DFT results

With r2SCAN+rVV10, we obtain for Bi2SbTe6Y (R-3m, rhombohedral) a net magnetic moment μ of 0.0 μB per atom. With DFT (r2SCAN), we obtain for MgSi5 (P2_1/m, monoclinic) a density ρ of 2.29 g/cm3, an energy relative to the most stable decomposition products of 74 meV/atom, an E_coh per atom of 4.15 eV per atom and a density of states at the Fermi level of 0.12 per eV per atom. Calculations on La2NiO6Tc (P2_1/c, monoclinic) (double counting: following, bands: r2scan, kelvin: 600) with r2SCAN+DMFT at 600 K yield a magnetic-ion share of the DMFT DOS at the gap edge where that share is smaller (0 if gapless or if a wide band sets the gap) of 61 %. With r2SCAN+U, we obtain for Y2NiSiO6 (Pnma) a net magnetic moment μ of 0.0 μB per atom.